amorphous SiOCN with 11% H (modelled as Si40O40N18C10H14), reaction Si-N + NH3 → Si-NH2 + H-N of one molecule with one Si-N bond, at one 1.77 Å bond picked as typical, with the attacked Si bonded to 1 O, 2 N and 1 C, and the leaving N to 3 Si at angles of 107° and 122° to the bond, at the transition state by r2SCAN+rVV10 (remark: the glass is a bond-switching model; leaves out any barrier to the bond's final parting) => imaginary frequency (rest of the glass fixed) 1185 cm^-1, d(Si–N) between the attacked and leaving atoms 1.99 Å, Si···N separation of the attacked centre and the guest molecule's N 1.88 Å, distance between the N of the molecule and the transferred H 1.36 Å, distance between the leaving N and the transferred H 1.22 Å